{"formula": "ordered MoS₀.₅SeTe₀.₅", "sg": "No. 156", "case": "neutral tellurium-on-sulfur antisite defect, +1.6% biaxial strain in the (0001) plane, 24-atom supercell", "xc": "PBE+D3(BJ)", "average nearest-neighbor outward relaxation at the defect site [Å]": 0.080, "maximum host-atom displacement Δr_max [Å]": 0.083}
{"formula": "MgZn₂O₃", "sg": "No. 4", "case": "neutral oxygen vacancy (site 2 of 3), supercell of 24 atoms", "xc": "PBEsol", "average nearest-neighbor outward relaxation at the defect site [Å]": -0.111, "maximum host-atom displacement Δr_max [Å]": 0.281}
{"formula": "NbWS₃Se", "sg": "No. 156", "case": "neutral niobium-on-selenium antisite defect, +2% biaxial strain in the (0001) plane, 24-atom supercell", "xc": "PBE+D3(BJ)", "average nearest-neighbor outward relaxation at the defect site [Å]": -0.053, "maximum host-atom displacement Δr_max [Å]": 0.164}
{"formula": "AuSb2", "sg": "Pa-3", "case": "neutral Sb vacancy, 24-atom cell", "xc": "PBE", "average nearest-neighbor outward relaxation at the defect site [Å]": -0.100, "maximum host-atom displacement Δr_max [Å]": 0.451}
{"formula": "ScAl₃O₆", "sg": "No. 8", "case": "neutral oxygen vacancy (next to 3 Al and 1 Sc), supercell of 30 atoms", "xc": "PBEsol", "average nearest-neighbor outward relaxation at the defect site [Å]": -0.077, "maximum host-atom displacement Δr_max [Å]": 0.258}
{"formula": "CuPt-ordered GaAlAs2", "sg": "R3m", "case": "neutral As vacancy (next to 3 Al and 1 Ga), 28-atom cell", "xc": "PBE", "average nearest-neighbor outward relaxation at the defect site [Å]": -0.227, "maximum host-atom displacement Δr_max [Å]": 0.407}
{"formula": "TiNbRu₂", "sg": "No. 225", "case": "neutral niobium vacancy, supercell of 32 atoms", "xc": "PBEsol", "average nearest-neighbor outward relaxation at the defect site [Å]": -0.004, "maximum host-atom displacement Δr_max [Å]": 0.108}
{"formula": "Li₃Ga₂", "sg": "No. 166", "case": "neutral gallium-on-lithium antisite defect (next to 7 Ga and 7 Li), supercell of 35 atoms", "xc": "PBEsol", "average nearest-neighbor outward relaxation at the defect site [Å]": 0.013, "maximum host-atom displacement Δr_max [Å]": 0.148}
{"formula": "In₅GaN₆", "sg": "No. 25", "case": "neutral nitrogen vacancy (site 3 of 4), supercell of 24 atoms", "xc": "PBE", "average nearest-neighbor outward relaxation at the defect site [Å]": -0.007, "maximum host-atom displacement Δr_max [Å]": 0.222}
{"formula": "GeSi3C3Sn", "sg": "P3m1", "case": "neutral Si-on-C antisite (site 3 of 3), 32-atom cell", "xc": "PBEsol", "average nearest-neighbor outward relaxation at the defect site [Å]": 0.236, "maximum host-atom displacement Δr_max [Å]": 0.310}
{"formula": "ordered Hf₀.₇₅Zr₀.₂₅O₂", "sg": "No. 121", "case": "neutral zirconium-on-hafnium antisite defect (site 2 of 2), supercell of 24 atoms", "xc": "PBEsol", "average nearest-neighbor outward relaxation at the defect site [Å]": 0.016, "maximum host-atom displacement Δr_max [Å]": 0.017}
{"formula": "B27 TiSi", "case": "neutral titanium vacancy, supercell of 32 atoms", "xc": "r2SCAN", "average nearest-neighbor outward relaxation at the defect site [Å]": -0.078, "maximum host-atom displacement Δr_max [Å]": 0.114}
{"formula": "SnSi₅C₆", "sg": "No. 156", "case": "neutral silicon-on-tin antisite defect, supercell of 48 atoms", "xc": "PBEsol", "average nearest-neighbor outward relaxation at the defect site [Å]": -0.190, "maximum host-atom displacement Δr_max [Å]": 0.237}
{"formula": "Sn2Si3GeN8", "sg": "Pm", "case": "neutral N vacancy (site 3 of 8), 28-atom cell", "xc": "r2SCAN", "average nearest-neighbor outward relaxation at the defect site [Å]": 0.017, "maximum host-atom displacement Δr_max [Å]": 0.168}
{"formula": "ordered Ga₀.₆Al₀.₄As", "sg": "No. 160", "case": "neutral aluminum vacancy (site 2 of 2), supercell of 40 atoms", "xc": "PBE", "average nearest-neighbor outward relaxation at the defect site [Å]": -0.160, "maximum host-atom displacement Δr_max [Å]": 0.271}
{"formula": "Na₆AsPS₈", "sg": "No. 81", "case": "neutral arsenic-on-sulfur antisite defect (next to 1 P), supercell of 32 atoms", "xc": "r2SCAN", "average nearest-neighbor outward relaxation at the defect site [Å]": 0.063, "maximum host-atom displacement Δr_max [Å]": 0.216}
{"formula": "In₂PN", "sg": "No. 115", "case": "neutral indium vacancy, supercell of 32 atoms", "xc": "PBE", "average nearest-neighbor outward relaxation at the defect site [Å]": -0.170, "maximum host-atom displacement Δr_max [Å]": 0.795}
{"formula": "ordered InSb₀.₇₅As₀.₂₅", "sg": "No. 215", "case": "neutral arsenic-on-indium antisite defect, supercell of 32 atoms", "xc": "PBEsol", "average nearest-neighbor outward relaxation at the defect site [Å]": -0.041, "maximum host-atom displacement Δr_max [Å]": 0.080}
{"formula": "MoSSe", "sg": "No. 8", "case": "neutral sulfur vacancy (site 1 of 3), supercell of 27 atoms", "xc": "PBE+D3(BJ)", "average nearest-neighbor outward relaxation at the defect site [Å]": -0.011, "maximum host-atom displacement Δr_max [Å]": 0.069}
{"formula": "Mg₂CoO₄", "sg": "No. 227", "case": "neutral magnesium-on-cobalt antisite defect, supercell of 28 atoms", "xc": "PBE", "average nearest-neighbor outward relaxation at the defect site [Å]": 0.148, "maximum host-atom displacement Δr_max [Å]": 0.154}
{"formula": "InGa7Se8", "sg": "P3m1", "case": "neutral Se vacancy (site 1 of 8), 48-atom cell", "xc": "PBE+D3(BJ)", "average nearest-neighbor outward relaxation at the defect site [Å]": -0.344, "maximum host-atom displacement Δr_max [Å]": 0.346}
{"formula": "Ir₄ZnAlB₄", "sg": "No. 12", "case": "neutral iridium vacancy (site 1 of 2), supercell of 30 atoms", "xc": "PBEsol", "average nearest-neighbor outward relaxation at the defect site [Å]": -0.226, "maximum host-atom displacement Δr_max [Å]": 0.473}
{"formula": "TiGeO4", "sg": "Cmmm", "case": "neutral Ge-on-Ti antisite, 24-atom cell", "xc": "PBEsol", "average nearest-neighbor outward relaxation at the defect site [Å]": -0.032, "maximum host-atom displacement Δr_max [Å]": 0.043}
{"formula": "LaYO3", "sg": "Cm", "case": "neutral O vacancy (site 1 of 3), under +4.5% of biaxial strain in the (10-10) plane, 30-atom cell", "xc": "PBE", "average nearest-neighbor outward relaxation at the defect site [Å]": 0.084, "maximum host-atom displacement Δr_max [Å]": 0.128}